First-principles data

PBE+D3(BJ) gives Sn-site In in TiSnSe<sub>4</sub> in P2<sub>1</sub>/m, monoclinic (dopant: In, 16.7%) a lattice parameter along the a axis of 8.622 Å, a cell length b of 3.678 Å, a cell parameter along the c axis of 8.852 Å, a mean dopant-site bond length (CN = 6) of 2.747 Å and a volumetric strain based on volume per atom of -0.738 %.
r²SCAN gives In-site Ge in InAlO<sub>3</sub> in R3m, rhombohedral (dopant: Ge, 25%) a lattice parameter along the a axis of 3.221 Å, a cell parameter along the c axis of 17.80 Å, a mean dopant-site bond length (CN = 6) of 1.961 Å and a volumetric strain based on volume per atom of -2.128 %.
GGA-PBEsol gives Al-site Zn in GaAlNAs in P3m1, trigonal (dopant: Zn, 25%) a lattice parameter along the a axis of 3.481 Å, a cell parameter along the c axis of 6.091 Å, a mean dopant-site bond length (CN = 3) of 2.185 Å and a volumetric strain based on volume per atom of -0.411 %.
GGA-PBEsol gives a (110)-cut slab of FePt (thickness ≈ 8 Å) a lattice parameter along the a axis of 3.717 Å, a cell length b of 3.798 Å, an avg. NN distance r<sub>NN</sub> of 2.609 Å and a z<sub>max</sub> − z<sub>min</sub> of the atomic positions of 5.635 Å.
r²SCAN gives Ge3N4 in P31c a lattice parameter along the a axis of 8.223 Å and a cell parameter along the c axis of 5.945 Å. In the lab, it shows a = 8.196, c = 5.93 Å (α).
GGA-PBE predicts that AgCuF<sub>4</sub> in P2<sub>1</sub>/c, monoclinic has a lattice parameter along the a axis of 5.121 Å, a cell length b of 5.537 Å, a cell parameter along the c axis of 5.997 Å, a density ρ of 4.863 g cm⁻³, an avg. NN distance r<sub>NN</sub> of 1.919 Å and an interaxial angle β in the conventional cell of 96.48 °.
GGA-PBE predicts that ZrTiFe<sub>2</sub>H<sub>2</sub> in Amm2, orthorhombic has a lattice parameter along the a axis of 4.194 Å, a cell length b of 2.995 Å, a cell parameter along the c axis of 10.03 Å, a density ρ of 6.663 g cm⁻³, an avg. NN distance r<sub>NN</sub> of 1.875 Å and a minimum nearest-neighbour distance of 1.730 Å.
GGA-PBE gives Al-site Ga (3-fold site) in Al<sub>2</sub>NP in P3m1, trigonal (1 out of 18) a lattice parameter along the a axis of 3.494 Å, a cell parameter along the c axis of 5.799 Å, a mean dopant-site bond length (CN = 3) of 2.174 Å and a volumetric strain based on volume per atom of 0.525 %.